Ta₄VPd (space group Amm2) was studied in r2SCAN meta-GGA, where its average nearest-neighbor distance around Ta (CN = 8) equals 2.796 Å. ordered Ta₀.₂₅Nb₀.₇₅W₂ (space group Cm) was studied in r2SCAN meta-GGA, where its average nearest-neighbor distance around Ta (CN = 8) equals 2.794 Å and its average nearest-neighbor distance around Nb (CN = 8) equals 2.794 Å.